Computed values

Formula; Symmetry; Case; Theory; Remark; Result
gallium(III) nitride; -; cobalt at an interstitial site, total spin moment of 3 μB in the +2 charge state and 2 μB in the +1 charge state; HSE06; -; "ΔQ (+2/+1) 1.46 amu^½ Å; maximum displacement of any atom between the q = +2 and q = +1 geometries 0.07 Å"
silicon; -; defect pair of chlorine at an interstitial site and antimony on a lattice site, spin-polarized, total moment 1 μB at charge state +1 and 0 μB at charge state 0, not the lowest-energy structure but a metastable one at charge state +1; DD-r²SCAN; "it has rearranged away from the named sites; one charge is never the lowest (negative U); the pair isn't bound at some charges"; "ΔQ (+1/0) 3.69 amu^½ Å; maximum displacement of any atom between the q = +1 and q = 0 geometries 0.42 Å"
α-Al2O3; R-3c; Pd on Al's site, net spin 1 μB at charge 0 and 2 μB at charge -1; HISS; -; "ΔQ (0/-1) 1.69 amu^½ Å; maximum displacement of any atom between the q = 0 and q = -1 geometries 0.14 Å"
monoclinic HfO2; P21/c; Ru on Hf's site, net spin 1 μB at charge -1 and 0 μB at charge -2; DD-r²SCAN; -; "ΔQ (-1/-2) 1.94 amu^½ Å; maximum displacement of any atom between the q = -1 and q = -2 geometries 0.14 Å"
aluminum nitride; -; zirconium-for-aluminum substitution, total spin moment of 0 μB in the +1 charge state and 1 μB in the 0 charge state; HISS; -; "ΔQ (+1/0) 1.72 amu^½ Å; maximum displacement of any atom between the q = +1 and q = 0 geometries 0.15 Å"
interstitial H near the interface of Al2O3 on As-terminated In0.5Ga0.5As(001); -; 9.2 Å into the In0.5Ga0.5As from interface 1, the upper As-terminated (001) face of In0.5Ga0.5As against Al2O3, bonded to 1 As + 1 In at charge +1, bonded to 1 Ga at charge -1; HSE06; "one site in one model; a metastable level; its depth differs with its charge; this method missed its lab check; includes rebonding"; ΔQ (0/-1) 11.7 amu^½ Å
beta-silicon nitride; P6_3/m, No. 176; cadmium-for-silicon substitution, total spin moment of 1 μB in the +1 charge state and 2 μB in the 0 charge state; HSE06; the spin is unsure; "ΔQ (+1/0) 4.44 amu^½ Å; maximum displacement of any atom between the q = +1 and q = 0 geometries 0.79 Å"
4H-silicon carbide; P6_3mc, No. 186; defect pair of a carbon vacancy and a chlorine-for-carbon substitution, h-site C next to h-site C, N↑ − N↓ equivalent to 0 μB with defect charge +1 and 1 μB with defect charge 0; HSE06; -; "ΔQ (+1/0) 1.45 amu^½ Å; maximum displacement of any atom between the q = +1 and q = 0 geometries 0.25 Å"
hexagonal lanthanum(III) oxide; P-3m1, No. 164; manganese-for-lanthanum substitution, spin-polarized, total moment 3 μB at charge state +1 and 4 μB at charge state 0, not the lowest-energy structure but a metastable one at charge state 0; HISS; one charge is never the lowest (negative U); "ΔQ (+1/0) 2.94 amu^½ Å; maximum displacement of any atom between the q = +1 and q = 0 geometries 0.26 Å"
α-quartz SiO2; P3221; C on O's site, net spin 1 μB at charge -1 and 0 μB at charge -2; DD-r²SCAN; -; "ΔQ (-1/-2) 8.88 amu^½ Å; maximum displacement of any atom between the q = -1 and q = -2 geometries 1.34 Å"
IGZO; P2/m, No. 10; defect pair of hydrogen at an interstitial site and a gallium vacancy, cation-ordered cell, M = 0 μB at charge 0, M = 1 μB at charge -1, metastable structure in charge state 0; HISS; "one charge is never the lowest (negative U); a lower electronic state was found; one charge would lose its carrier to a band"; "ΔQ (0/-1) 3.73 amu^½ Å; maximum displacement of any atom between the q = 0 and q = -1 geometries 0.26 Å"
interstitial H near the interface of Al2O3 on Si(001); -; 6.4 Å into the amorphous Al2O3 from interface 2, the lower (001) face of Si against Al2O3, bonded to 1 O at charge +1, bonded to 2 Al at charge -1; HSE06; "one site in one model; this method missed its lab check; includes rebonding"; ΔQ (+1/-1) 7.2 amu^½ Å
baddeleyite (zirconium oxide); -; rhenium-for-zirconium substitution, spin-polarized, total moment 2 μB at charge state -1 and 1 μB at charge state -2, not the lowest-energy structure but a metastable one at charge state -1; DD-r²SCAN; "one charge is never the lowest (negative U); the spin is unsure"; "ΔQ (-1/-2) 3.50 amu^½ Å; maximum displacement of any atom between the q = -1 and q = -2 geometries 0.27 Å"
O_i near the a-SiO2/a-InGaZnO4 interface; -; 1.7 Å into the amorphous InGaZnO4 from interface 2, bonded to 1 O at charge +2, bonded to 1 Ga + 1 In + 1 Zn at charge -2; HSE06; "one site in one model; one charge is only metastable; the glass itself may hold the carrier; not converged with the cell's size; this method missed its lab check; includes rebonding"; ΔQ (0/-1) 19.2 amu^½ Å
an O vacancy near the interface of amorphous HfO2 on amorphous In2O3; -; 0.7 Å into the amorphous HfO2 from interface 2, at a site bonded to 2 Hf + 2 In; HSE06; "one site in one model; one charge is only metastable; a nearby site is lower; a lower state of another sort isn't counted; not converged with the cell's size; a lower structure may be missing; this method missed its lab check; includes rebonding"; ΔQ (+2/0) 15.3 amu^½ Å
zinc blende Si0.5Ge0.5; -; defect pair of a germanium vacancy and a boron-for-silicon substitution, chemically ordered alloy, total spin moment of 0 μ_B in the -1 charge state and 1 μ_B in the -2 charge state; HSE06; "the same atoms are lower as another defect; the spin is unsure; the pair isn't bound at some charges"; "ΔQ (-1/-2) 4.95 amu^½ Å; maximum displacement of any atom between the q = -1 and q = -2 geometries 0.45 Å"
HfSiO4; I41/amd; P on Si's site, net spin 0 μB at charge -1 and 1 μB at charge -2; HSE06; "it has rearranged away from the named sites; one charge is never the lowest (negative U)"; "ΔQ (-1/-2) 3.88 amu^½ Å; maximum displacement of any atom between the q = -1 and q = -2 geometries 0.45 Å"
an O vacancy near the interface of amorphous Al2O3 on amorphous InGa3Zn2O8; -; 3.0 Å into the amorphous Al2O3 from interface 1, at a site bonded to 3 Al; HSE06; "one site in one model; one charge is only metastable; a nearby site is lower; a lower state of another sort isn't counted; a lower structure may be missing; this method missed its lab check; includes rebonding"; ΔQ (+2/0) 9.3 amu^½ Å
germanium; -; antimony–vacancy pair (E center), total spin moment of 1 μB in the 0 charge state and 2 μB in the -1 charge state; DD-r²SCAN; "the spin is unsure; depends on the cell's size"; "ΔQ (0/-1) 2.75 amu^½ Å; maximum displacement of any atom between the q = 0 and q = -1 geometries 0.17 Å"
missing O atom near the interface of a SiO2 film on GaN(1-100); -; d = 2.2 Å from interface 2 into a-SiO2, local coordination 2 × Si; HSE06; "one site in one model; this method missed its lab check; includes rebonding"; ΔQ (+2/0) 6.9 amu^½ Å
monoclinic gallia; -; oxygen divacancy, O sites: CN = 3 to Ga, d_avg = 1.91 Å, and CN = 3 to Ga, d_avg = 1.87 Å, M = 1 μB (q = +3), 0 μB (q = +2), metastable at q = +3; HSE06; "one charge is never the lowest (negative U); the pair isn't bound at some charges"; "ΔQ (+3/+2) 4.54 amu^½ Å; maximum displacement of any atom between the q = +3 and q = +2 geometries 0.35 Å"
ordered Hf0.5Zr0.5O2; Pc, No. 7; cobalt-for-hafnium substitution, total spin moment of 3 μB in the -2 charge state and 2 μB in the -3 charge state; DD-r²SCAN; -; "ΔQ (-2/-3) 4.23 amu^½ Å; maximum displacement of any atom between the q = -2 and q = -3 geometries 0.45 Å"
O-vacancy defect near the SiO2–4H-SiC(1-100) interface; -; d = 0.3 Å from interface 2 into a-SiO2, local coordination 2 × Si; HSE06; "one site in one model; this method missed its lab check; includes rebonding"; ΔQ (+2/0) 10.3 amu^½ Å
H_i near the a-ZrO2/a-Al2O3 interface; -; z = 0.6 Å into a-Al2O3 (z = 0 at interface 1), nearest bonded atoms 1 O at q = +1 and 2 Zr at q = -1; HSE06; "one site in one model; this method missed its lab check; includes rebonding"; ΔQ (+1/-1) 8.5 amu^½ Å